First-principles data

NH2/NH-terminated β-Si3N4(0001) (6.0 NH2 nm⁻², 6.0 NH nm⁻²), band of the scissor of CH2 bonded to C and N (mixed with the antisymmetric deformation of CH3 bonded to C; the lower in wavenumber of 2 such; one mode per cell) at the reacting site before the step N-Hf(NH2)(NEtMe)2* + NH3 → N-Hf(NH2)2(NEtMe)* + HNEtMe (earlier: Hf(NEtMe)4 binds at N-H and loses NEtMe as HNEtMe, then NH3 replaces the grafted group's NEtMe with NH2, releasing HNEtMe), 1.5 nm² cell
functional: r2SCAN+rVV10
remark: not checked against measurements
out-of-plane IR intensity per cell: 0.0 km/mol

OH-terminated amorphous SiO2 (4.1 OH nm⁻²), band of the rock of CH3 bonded to O (2 modes per cell) at the reacting site after the step O-H* + SiMe3(OMe) → O-SiMe2(OMe)* + CH4, 1.5 nm² cell
functional: DFT-PBEsol
remark: not checked against measurements; one small patch, and a learned potential made the glass; the product may have lower forms
out-of-plane IR intensity per cell: 28 km/mol

Si(100)-(2×1), with one H on each dimer atom, band of the symmetric C-H stretch of CH3 bonded to O (3 modes per cell) at the reacting site after the step Si-H* + Hf(OMe)4 → Si-Hf(OMe)3* + MeOH, 1.2 nm² cell
functional: DFT-PBEsol
remark: not checked against measurements; the product may have lower forms; rough, from few k-points
infrared band strength per cell, summed over the two in-plane axes: 290 km/mol

clean Mo(110), band of the symmetric Mo-C stretch of CH3 bonded to three Mo (one mode per cell) at the reacting site after the step NMe2* → NMe* + CH3* (earlier: NMe2 is adsorbed alone), 1.1 nm² cell
functional: r2SCAN+rVV10
remark: not checked against measurements; the product may have lower forms
out-of-plane IR intensity per cell: 0.2 km/mol

OH-terminated amorphous InGaZnO4 (6.9 OH nm⁻²), band of the Si-H stretch of SiH3 bonded to O (the 3rd highest in wavenumber of 3 such; one mode per cell) at the reacting site before the step O-SiH3* + H2O → O-SiH2(OH)* + H2 (earlier: SiH3(NiPr2) binds at O-H and loses NiPr2 as HNiPr2), 1.2 nm² cell
functional: DFT-PBEsol
remark: not checked against measurements; one small patch, and a learned potential made the glass; rough, from few k-points
infrared band strength per cell, summed over the two in-plane axes: 460 km/mol

clean Ru(0001), band of the bend of CH bonded to two C and Ru (mixed with the C-C stretch of CH bonded to two C and Ru; the 4th highest in wavenumber of 7 such; one mode per cell) at the reacting site after the step C5H5* → C5H4* + H* (earlier: Cp is adsorbed alone), 1.0 nm² cell
functional: r2SCAN+rVV10
remark: not checked against measurements; the product may have lower forms
out-of-plane IR intensity per cell: 0.0 km/mol

hydroxylated monoclinic HfO2(-111) with terminal and bridging OH densities of 2.3 and 2.3 nm⁻² respectively, band of the bend of OH bonded to two Hf (the 3rd highest in wavenumber of 3 such; one mode per cell) at the reacting site after the step O-H* + HfBr4 → O-HfBr3* + HBr, 1.3 nm² cell
functional: r2SCAN+rVV10
remark: not checked against measurements; the product may have lower forms
out-of-plane IR intensity per cell: 72 km/mol